{"compound": "gallium zinc oxide (amorphous, 1 Ga per 2 Zn)", "system": "Zn atom (bonded to 3 O; to 4 O without the defect; 2.49 Å from the defect) at an O vacancy (charge +2; the missing O was bonded to 1 Ga and 2 Zn; nearest metals Zn at 2.5 Å, Zn at 2.5 Å, Ga at 2.9 Å, Ga at 3.1 Å and Ga at 3.4 Å)", "method": "r2SCAN", "remark": "such values missed their lab check; a learned potential made the glass; includes a lasting rearrangement of the glass", "quadrupole coupling C_Q of ⁶⁷Zn [MHz]": 42.7, "field-gradient asymmetry η": 0.35}